First-principles data

harmonic transition-state theory on r2SCAN+rVV10//rev-vdW-DF2 run on decomposition of surface-bound Si₂ to 2 surface-bound silicon atoms on the Mo(321) facet (remark: the same calculation in rev-vdW-DF2 missed its lab check on barriers) finished: common logarithm of the rate constant of the back reaction in s⁻¹ per site, at 300 °C and unit coverages = 7.7
harmonic transition-state theory on RPBE//rev-vdW-DF2 run on reaction Ru(C2H5)Cp(CO)* → Ru(C2H5)(CO)* + (Cp)* on Ru(10-11) (remark: the barrier may be far too high, as the path may not begin at the reactant's lowest pose; the path may not begin at the reactant's pose) finished: common logarithm of the rate constant of the back reaction in s⁻¹ per site, at 300 °C and unit coverages = 0.6